When wurtzite AlN doped with 16.7% Sc on the cation sites ((0001) epitaxial film, -2% biaxial strain, alloy modeled by one Al$_{40}$Sc$_{8}$N$_{48}$ SQS) is calculated with r2SCAN+rVV10, the crystal density is 3.419 g/cm³, the effective polar optical phonon frequency in the plane normal to c is 668 1/cm and the effective polar phonon frequency along c is 590 1/cm.

We ran transition-state theory on rev-vdW-DF2//r2SCAN+rVV10 on tricarbonyl(2,3-dimethylbutadiene)ruthenium adsorbed on a full inhibitor layer of butylphosphonic acid (bound by BuPO3H2 + OH* → PC4H10O3* + H2O; 3.4 per nm²), less one molecule per cell, on amorphous SiO$_{2}$ film surface with an areal OH density of 4.1/nm² (1.45 nm² surface unit cell) (remark: not checked against measurements; one patch of a glass that a learned potential made; the slab has a lower form; with estimated vibrations) and found that its activation energy of non-dissociative desorption at 250 °C (Arrhenius) is 0.61 eV, its log10 of the rate coefficient for molecular desorption in s⁻¹ at 150 °C is 11.1 and its log10 of the rate coefficient for molecular desorption in s⁻¹ at 250 °C is 12.5.

We ran a collision-limit estimate on CCSD(T)//PBE0-D3(BJ) on the gas-phase reaction Pb(OMe)4 → Pb(OMe)3 + OMe (remark: not checked against measurements; the program warned about an electronic state) and found that its upper limit of log10 k∞ (k∞ in s⁻¹) at 200 °C is -1.8, its upper limit of log10 k∞ (k∞ in s⁻¹) at 300 °C is 1.9 and its upper limit of log10 k∞ (k∞ in s⁻¹) at 400 °C is 4.4.

When H$_{2}$S adsorbed on the clean Cu(110) surface (coverage 0.93 × 10¹⁴ cm⁻², molecular state) is calculated with RPBE (remark: the same calculation in r2SCAN+rVV10 missed its lab check), the adsorption energy, defined as E(adsorbate/surface) − E(surface) − E(free adsorbate) is -0.22 eV.

We ran transition-state theory on optB88-vdW//r2SCAN+rVV10 on the reaction O-H* + HfCl4 → O-HfCl3* + HCl at a full inhibitor layer of pyrrole (bound by pyrrole + OH* → C4H4N* + H2O; 3.3 per nm²) on amorphous HfO2 with 6.7 OH per nm² (1.19 nm² cell, gas at 10 Pa) (remark: not checked against measurements; from a constrained structure, not a true saddle; one patch of a glass that a learned potential made; the true top may be higher; with estimated vibrations) and found that its base-10 logarithm of the unimolecular rate constant from the adsorbed state in s⁻¹ at 250 °C is 2.3.

We ran r2SCAN on a Zn atom (neighbours O at 1.87, 1.87, 1.99 and 2.38 Å; nearest metal Zn at 2.75 Å; 4.68 Å from the defect) at an O vacancy (charge +1; the missing O was bonded to 1 Ga and 2 Zn; nearest metals Ga at 1.9 Å, Zn at 2.2 Å, Zn at 2.3 Å, Zn at 3.3 Å and Zn at 3.4 Å) in amorphous GaZnO_x (Ga/Zn = 1/2) (remark: a learned potential made the glass; this form is never the stable one in HSE06) and found that its s-orbital spin population in the atom's PAW sphere is 0.007 electrons, its atomic p spin population (PAW sphere) is 0.004 electrons and its l = 2 spin population in the atom's PAW augmentation sphere is 0.001 electrons.

When a Ga atom (bonded to 6 O; 3.81 Å from the defect) at an O vacancy holding one H (charge -1; as H on metal; the missing O was bonded to 3 Ga; nearest metals Ga at 1.4 Å, Zn at 2.0 Å, Ga at 2.3 Å, Zn at 3.0 Å and Ga at 3.2 Å) in amorphous multicomponent oxide with In, Ga and Zn cations in a mole ratio of 1:2:1 is calculated with r2SCAN (remark: such values missed their lab check; a learned potential made the glass; metals trap two of the electrons, and in HSE06 such forms are almost never as stable as charge +1), the ⁷¹Ga quadrupole coupling C_Q (eQV_zz/h) is 18.3 MHz and the electric field gradient asymmetry parameter is 0.48.

We ran r2SCAN on the (311) surface of MgO (Fm-3m) (16.4 Å slab, with a stepped cut in a cell of 5.14 × 5.93 Å at 107°) (remark: may depend on the slab's thickness; may be a surface state) and found that its binding energy of the highest occupied state relative to the vacuum level is 4.39 eV.

We ran ωB97M-V//ωB97X-D3(BJ) on the gas-phase ligand exchange via proton transfer Al(CH$_{3}$)$_{3}$ + HN(CH$_{3}$)$_{2}$ → Al(N(CH$_{3}$)$_{2}$)(CH$_{3}$)$_{2}$ + CH$_{4}$ (remark: this method missed its lab check on activation energies) and found that its activation enthalpy ΔH‡ at 298 K for the singlet pathway from isolated reactants is 9.1 kJ mol⁻¹.

We ran HSE06 (partly with r2SCAN force constants) + T-matrix and Boltzmann transport on the point defect $\mathrm{Cl_{O}}$ in β-Ga$_{2}$O$_{3}$ (O site, CN = 3, incl. 2 Ga_oct, q = +1, N$_{def}$ = 1×10^20 cm^-3, free-carrier scattering omitted) (remark: the same calculation in r2SCAN missed its lab check on dopants that give free carriers; the defect's scattering is probably a little low; the longest shear waves are probably too slow) and found that its average rate of phonon scattering by defects at 1 THz is 0.17 ns⁻¹.

When CF$_{2}$ on bare θ-TaN(0001) with an Ta outermost layer (coverage 1.12 × 10¹⁴ cm⁻², molecular state) is calculated with r2SCAN+rVV10 (remark: the surface is metastable, as it has a lower form; at best metastable, as a reacted form is lower in r2SCAN+rVV10), the shortest interfacial C-Ta bond, adsorbate C to substrate Ta is 2.08 Å, the shortest interfacial F-Ta bond, adsorbate F to substrate Ta is 2.23 Å and the largest adsorption-induced change in C-F bond length is 0.170 Å.

When an O atom (bonded to 1 In and 2 Ga; 3.80 Å from the defect) at interstitial H (charge -1; as a hydroxyl; nearest metals Ga at 2.5 Å, Ga at 2.7 Å, In at 2.7 Å, Ga at 3.3 Å and Zn at 3.3 Å) in amorphous InGaZnO$_{4}$ with a low mass density of 5.24 g cm⁻³ is calculated with LAK on r2SCAN geometries (remark: such values missed their lab check; a learned potential made the glass; metals trap two of the electrons, and in HSE06 such forms are almost never as stable as charge +1; includes a lasting rearrangement of the glass), the electric quadrupole coupling constant C_Q of the O-17 nucleus is 4.00 MHz.